1. In2ZrF6 in I41, #80: PBE calculated energy gap 3.6 eV
2. Na2UF8 in I4/mmm, #139: r2SCAN calculated energy gap 3.2 eV